Computed values

Task: estimate the HSE result for technetium incorporated on the gallium sublattice in ZnGaInO$_4$ [P2/m] (Ga and Zn ordered in rows, charge +2, spin 1, about Cs symmetry, nucleus: O with 1 Tc at 1.94 Å and 3 In at 2.25 to 2.31 Å, 1.94 Å from the atom with the most spin).
Answer: Fermi contact hyperfine coupling a$_{iso}$ of ¹⁷O -2.25 MHz, uniaxial hyperfine constant b of the oxygen-17 nucleus (A∥ = a + 2b) 4.56 MHz, nuclear quadrupole coupling constant of ¹⁷O -2.60 MHz, EFG asymmetry parameter η 0.06, local spin population from Voronoi analysis 0.106 electrons and s-orbital spin population in the atom's PAW sphere 0.001 electrons

Task: estimate the LC-ωPBE-D3(BJ)/SMD//B3LYP-D4 result for the aqueous cleavage of the Si-O bond of SiF2-O in the ring SiF2O(SiH2O) (a cluster model of strained SiO2) by F⁻ (associative attack at 1 molar etchant, with 3 more water molecules included explicitly) (remark: this method missed its lab check; no saddle was found, so a constrained structure stands in for it; in ωB97M-V/SMD it lies below a neighboring minimum, so is no barrier from that side).
Answer: Gibbs free energy of the first transition state (Si-F bond formation) relative to the separated reactants at 25 °C 36.5 kJ mol⁻¹